DFT results

Ca3Al2Ge2 in Immm, r2SCAN structure, axes a < b < c
functional: r2SCAN with spin–orbit coupling + Boltzmann transport with a constant mean free path
remark: the same calculation in r2SCAN missed its lab check; a component's sign depends on the scattering that is assumed; so anisotropic that a polycrystal's value can lie far from the mean
ordinary Hall effect (OHE) coefficient in a weak a-axis magnetic field at 295 K (negative for electrons): 2.40 ×10⁻¹⁰ m³/C
ordinary Hall coefficient for B ∥ b and ωcτ ≪ 1 at 295 K (RH < 0 for electrons): 0.496 ×10⁻¹⁰ m³/C
normal Hall coefficient at 295 K in a weak magnetic field parallel to c (negative for n-type conduction): 4.40 ×10⁻¹⁰ m³/C
ordinary Hall effect (OHE) coefficient averaged over orientations at 295 K (weak field, negative for electrons): 2.43 ×10⁻¹⁰ m³/C

amorphous SiO2 with a surface OH density of 4.1 nm⁻², C atom (in C12H14Hf; bonded to 3 H and C; one of 2 alike) of the adsorbed product of the step O-H* + O-Hf(MeCp)2(OMe)* → (O)2Hf(MeCp)2* + MeOH (earlier: Hf(MeCp)2Me(OMe) binds at O-H and loses Me as CH4), coverage 0.69 per nm²
functional: HSE06 ΔSCF on r2SCAN+rVV10 geometries
remark: not checked against measurements; one small patch, and a learned potential made the glass; the surface is metastable, as it has a lower form; the product may have lower forms
core-level C 1s binding-energy shift (relative to C bonded to 3 H and C in gaseous Hf(MeCp)2Me(OMe)): 0.24 eV

adlayer of Cp on Rh(111), 1.57 nm² cell
functional: rev-vdW-DF2
work function at an adsorbate density of 2.5 nm⁻²: 3.81 eV
average Bader charge per adsorbate at a coverage of 2.5 nm⁻²: -0.25 e
work function at an adsorbate density of 3.2 nm⁻²: 3.68 eV
average Bader charge per adsorbate at a coverage of 3.2 nm⁻²: -0.27 e

4H-SiC in P63mc, P on C's site next to interstitial C, 4H polytype, charge +1, C1 symmetry, local vibrational mode: the highest of 2, mainly a stretch of C-C
functional: HSE06 at r2SCAN's lattice
harmonic wavenumber: 1212 cm^-1

gaseous Hf(OiPr)2, name: diisopropoxohafnium
functional: ωB97M-V//ωB97X-D3(BJ)
remark: not checked against measurements
IE_v: 6.54 eV
IP_ad: 6.11 eV
AEA: 0.12 eV
anion VDE: 0.34 eV

SnO2 (space group P42/mnm) with 3.12% of the Sn atoms replaced by W (8.6×10²⁰ cm⁻³), periodic array of neutral dopants, at the undoped r2SCAN lattice, no spin-orbit coupling
functional: LAK on r2SCAN geometries
remark: not checked against measurements
magnetic moment per dopant atom: 1.04 μB
local spin moment m_W: 0.83 μB
magnetic moment on the atoms neighboring W: -0.05 μB

H-terminated Si(100)-(2×1) (one H per dimer atom), O atom (in O3Ru; bonded to Ru, and to 2 Si of the surface; one of 2 alike) of reacted RuO4 (split into O2Ru (on Si) and 2 × O (on Si)), coverage 0.85 per nm²
functional: PBEsol ΔSCF on r2SCAN+rVV10 geometries
remark: not checked against measurements; other products may be lower
O 1s CLS vs. Ru-bonded O in gas-phase RuO4: -3.09 eV

product complex of the gas-phase ligand exchange Ir(acac)(CO)2 + AlH(CH3)2 → IrH(CO)2 + Al(acac)(CH3)2, singlet; acac: acetylacetonate
functional: ωB97X-D3(BJ)
interatomic distance R(Ir-O) for the bond cleaved during the reaction: 3.51 Å
Mayer bond order for the iridium–oxygen bond that undergoes cleavage in the reaction: 0.00
interatomic distance R(Al-H) for the bond cleaved during the reaction: 3.99 Å
Mayer bond order for the aluminum–hydrogen bond that undergoes cleavage in the reaction: 0.00
Ir–H distance (bond formed in the reaction): 1.66 Å
iridium-hydrogen bond order from Mayer analysis for the bond that the reaction forms: 0.79